DFT results

tetragonal InGaP2 [P-4m2], Te_P defect (next to 4 In), substitution level 1/12 by HSE06 hybrid DFT → calculated width of the largest electronic gap close to EF 1.340 eV, calculated HOMO-LUMO gap 0.000 eV [measured: undoped Ga0.5In0.5P (alloy, F-43m): band gap = 1.85 eV (direct)]
monoclinic SrPt2InSb [P2_1/m] by DFT (PBEsol) → incompressibility 98 GPa
tetragonal Hg3STe2 [I-4m2], As_S defect, substitution level 1/5 by rMS-RPBEl (remark: doubtful) → M_tot per cell 0.499 μ_B, maximum atom-resolved spin moment 0.074 μ_B
rhombohedral Ga2Al5As7 [R3m], Al_Ga^{0} defect (site 1 of 2), cell size N_atoms = 42 by GW (G0W0 from r²SCAN) → calculated width of the largest electronic gap close to EF 1.903 eV, calculated HOMO-LUMO gap 1.903 eV
triclinic Ga8TeSe5S2 [P1], P_S defect (site 1 of 2), substitution level 1/4 by HSE06+D3(BJ) (remark: doubtful) → M_tot per cell 0.500 μ_B, maximum atom-resolved spin moment 0.141 μ_B
orthorhombic Hg3SeTe2 [Imm2], (010) facet, t_film = 6.8 Å by DFT (PBEsol) → E_vac − E_CBM 4.27 eV
tetragonal Nb5Ga3 [I4/mcm], (101) facet, t_film = 4.5 Å by BEEF-vdW (remark: doubtful: it includes the strain energy of another functional's geometry) → E_surf 2.00 J m⁻²
zinc blende ZnPo, Ga_Zn defect, substitution level 1/16 by HSE06 hybrid DFT (remark: doubtful: the cell isn't fully relaxed) → energy of substitution 1.10 eV